Computed values

With PET-OMAD-S (machine-learned potential), we obtain for Cd$_{2}$ZnSe$_{3}$ in No. 8 a max. Γ phonon freq. (computed cell) of 217.1 cm^-1.